At the HSE06 level, CuNi₃Ti₂(11-20) surface (P-3m1) (4.1 Å film) shows a vacuum work function of 4.09 eV. According to HSE06, a film, in (101) orientation, of SnGaMg₄ (about 11 Å thick ({111} on the underlying cubic axes)) has a vacuum work function of 3.74 eV.